ScZr3 (Pm-3m)
functional: DFT-PBEsol
density ρ: 5.94 g/cm3
E_compound − E_competing phases: 50 meV atom⁻¹
density of states at the Fermi energy: 1.42 per eV per atom

CuZn3InS5 (P1)
functional: r²SCAN+rVV10 with independent particles and HSE06's gap, at long wavelengths
Δn(ω→0) in the IPA: 0.032
index of refraction n(λ → ∞) at the independent-particle level: 2.40

wurtzite AlN (P63mc)
functional: DFT-r2SCAN
magnetic moment: 0.00 μ_B/atom

Ru₃Tc (P6₃/mmc, No. 194)
functional: DFT-r2SCAN
relative spread of the superconducting gap over the Fermi surface (r2SCAN, with any SOC correction): 49 %
defect-free London length λ_L calculated with r2SCAN, including the spin-orbit correction if any: 38 nm
clean-limit coherence length (r2SCAN, with any SOC correction): 219 nm
r2SCAN λ⟨ω²⟩ with spin-orbit correction where applied: 308 meV²
r2SCAN logarithmically averaged phonon energy ħω_log, with the spin-orbit coupling correction if any: 23.5 meV
clean-limit depairing current density: 32 MA/cm²

Al₂GaC (P6₃/mmc, No. 194)
functional: DFT-r2SCAN
formation enthalpy: -0.05 eV per atom

C15 Os₂La
functional: DFT-r2SCAN
density ρ: 14.98 g/cm3
cohesive energy: 6.75 eV per atom
density of states at the Fermi energy: 1.072 per eV per atom

Be₈Co (I4/mmm, No. 139)
functional: DFT-PBEsol
average phonon-limited current spin polarization: -8 %
maximum current spin polarization in any direction (electron–phonon scattering only): 12 %
abs(mean current spin polarization), e–ph scattering only: 8 %
ρ_el-ph (T = 300 K, lowest-resistivity direction): 9.61 micro-ohm cm

SiSe₂ (P4₂/nmc, No. 137)
functional: a thermal average over PBEsol's bands (fitted to HSE06's, with spin-orbit coupling)
HSE06 hole conductivity mass m*_cond: 0.814 m₀

SnIn₂CdAs₄ (I4̄2m, No. 121)
functional: HSE06+D3
formation enthalpy: -0.21 eV per atom

sapphire (Al₂O₃)
functional: r²SCANh
ε_inf: 3.00
min ω_opt(Γ): 311 cm^-1
maximum zone-center phonon frequency with LO-TO splitting: 918 cm^-1
measured: electronic permittivity 3.1 (single crystal, 300 K)

(0001)-oriented In₂S₃ surface (R3̄c, No. 167)
functional: r²SCAN+rVV10
surface energy: 0.38 J/m2

Bi₂Ca₃O (Cmcm, No. 63)
functional: r²SCAN+rVV10
incompressibility: 46 GPa

ordered Mg₀.₇₅Cd₀.₂₅O (Pmn2₁, No. 31)
functional: DFT-HSE06
atomic volume: 12.8 A^3/atom

Pt3Bi2S2 (I213)
functional: DFT-r2SCAN
incompressibility: 82 GPa

BaMnTeO6 (P312)
functional: Boltzmann equation in r²SCAN+U
remark: without scattering by spins
ratio of κ_ph along the most conductive direction to that along the least conductive (300 K, Boltzmann equation, r²SCAN+U): 2.08
lowest directional κ_L at 300 K (r2SCAN+U, phonon BTE): 4.71 W/m·K
orientation-averaged phonon thermal conductivity at T = 300 K from r²SCAN+U Boltzmann transport calculations: 8.10 W/m·K

(011̄2)-oriented CrAuS₂ surface (R3̄m, No. 166)
functional: DFT-r2SCAN
ionisation energy: 5.73 eV

ordered Mg₀.₂₅Cd₀.₇₅S (Pmn2₁, No. 31)
functional: DFT-HSE06
atomic volume: 24.7 A^3/atom

Dy₂O₅C (Cmcm, No. 63)
functional: DFT-r2SCAN
incompressibility: 146 GPa

(110)-oriented B2 MgY surface
functional: DFT-r2SCAN
electron work function: 3.66 eV

orthorhombic RuScSi
functional: phonons alone in r²SCAN, at 300 K
r2SCAN electron mean free path at 300 K: 2.2 nm

AlSb (F-43m)
functional: G0W0@r²SCAN (with r²SCAN's spin-orbit coupling added)
calculated G0W0+SOC direct band gap: 2.25 eV
smallest vertical gap minus band gap by single-shot GW including spin-orbit effects: 0.45 eV

FeAs2 (Pnnm)
functional: DFT-r2SCAN
formation enthalpy: -0.14 eV per atom
measured: formation enthalpy -44 kJ/mol (orthorhombic)

Ti2GeC MAX phase (P63/mmc)
functional: DFT-r2SCAN
r2SCAN square-wire resistivity ρ (w = 8 nm, T = 300 K): 27.9 micro-ohm cm

NaO₃ (Imm2, No. 44)
functional: r²SCAN+U, with HSE06's ε∞
static relative permittivity: 4.4